Calculated properties

When a S atom occupying a Br lattice site in rhombohedral Na4PBr (space group R-3m) (site fraction 1/4) is calculated with vdW-DF2, the theoretical ε(lowest unoccupied) − ε(highest occupied) is 0.000 eV.
We ran LDA on a Pb atom occupying a Sb lattice site (site 2 of 2) in trigonal GeBi2Sb2Te7 (space group P3m1) (doped with 25% lead) and found that its theoretical ε(lowest unoccupied) − ε(highest occupied) is 0.000 eV.
When a neutral Ga antisite on the As site (next to 1 Al, 2 Ga and 1 In) in triclinic InGa3AlAs5 (space group P1) (calculated in a cell of 30 atoms) is calculated with PBE+D3, the theoretical ε(lowest unoccupied) − ε(highest occupied) is 0.000 eV.
When neutral interstitial O in rhombohedral GeSb2Se4 (space group R3m) (calculated in a cell of 28 atoms) is calculated with rev-vdW-DF2, the theoretical ε(lowest unoccupied) − ε(highest occupied) is 0.187 eV and the theoretical widest DOS gap near the Fermi level E_F is 0.204 eV.